{"compound": "(010) σ-nickel diphosphate surface", "system": "film 4.9 angstroms in thickness", "method": "HISS", "remark": "not the ground state", "electron affinity (EA) [eV]": 3.56}
{"compound": "SrSnO₃ (strontium tin oxide)", "space_group": "#63", "system": "(110) face, film 6.1 angstroms in thickness", "method": "r2SCAN+D3(BJ)", "electron affinity (EA) [eV]": 3.29}
{"compound": "(110) sphalerite-type cadmium(II) selenide surface", "system": "film 8.6 angstroms in thickness", "method": "r²SCAN", "electron affinity (EA) [eV]": 4.22, "experimental value": "CdSe (wurtzite, P63mc): electron affinity 4.95 eV (300 K)"}
{"compound": "Zn2GeTe4", "space_group": "I-42m", "system": "(101) surface, 16.0 Å film", "method": "HSE", "electron affinity (EA) [eV]": 4.08}
{"compound": "SiSe2", "space_group": "P-4m2", "system": "sheet, 3 layers", "method": "HSE06+D3", "electron affinity (EA) [eV]": 3.43}
{"compound": "(112̄0) Pb₂STe surface", "space_group": "#160", "system": "film 8.5 angstroms in thickness", "method": "r2SCAN+rVV10+SOC", "electron affinity (EA) [eV]": 3.63}
{"compound": "(112̄0) Cd₃STe₂ surface", "space_group": "#156", "system": "film 6.6 angstroms in thickness", "method": "GGA-PBEsol", "electron affinity (EA) [eV]": 3.92}
{"compound": "MgGa2Te4", "space_group": "I-42m", "system": "(101) surface, 5.4 Å film", "method": "r²SCAN", "electron affinity (EA) [eV]": 4.08}
{"compound": "BeCdSe2", "space_group": "Pmn21", "system": "(100) surface, 11.7 Å film", "method": "DFT-LDA", "electron affinity (EA) [eV]": 4.17}
{"compound": "(100) CdZn₂SeTe₂ surface", "space_group": "#119", "system": "film 6.4 angstroms in thickness", "method": "HSEsol", "electron affinity (EA) [eV]": 3.67}
{"compound": "(010) In₂F₃ surface", "space_group": "#12", "system": "film 8.6 angstroms in thickness", "method": "GGA-PBEsol", "electron affinity (EA) [eV]": 3.83}
{"compound": "(100) Sr₂CdSb₂ surface", "space_group": "#36", "system": "film 9.5 angstroms in thickness", "method": "HSE", "electron affinity (EA) [eV]": 3.02}
{"compound": "TlI₃ (thallium(I) triiodide)", "space_group": "#62", "system": "(001) face, film 19.1 angstroms in thickness", "method": "r²SCAN", "electron affinity (EA) [eV]": 4.51}
{"compound": "TiSnPtS6", "space_group": "R3", "system": "sheet, 4 layers", "method": "r2SCAN+rVV10", "remark": "doubtful: the cells may differ in a second way, such as a distortion that only some of them made, so their differences needn't come from the stated change", "electron affinity (EA) [eV]": 5.70}
{"compound": "(010) K₂PtSb₂ surface", "space_group": "#63", "system": "film 14.5 angstroms in thickness", "method": "HISS", "electron affinity (EA) [eV]": 1.78}
{"compound": "LuScS₂Br₂", "system": "I_Br defect (next to 2 Lu) in a sheet, sublattice concentration 1/12", "method": "N12-SX", "remark": "doubtful", "electron affinity (EA) [eV]": 3.91}